Compound  Symmetry  Theory  Result
triclinic MnMo2F12  P-1, #2  r²SCAN+U+rVV10  bulk modulus B 21 GPa
orthorhombic Fr2CdS2  Ibam, #72  HSE06 hybrid DFT  computed smallest direct band-gap energy Eg,dir 2.97 eV; computed E_gap with SO coupling 2.85 eV; computed direct band gap with SOC 2.91 eV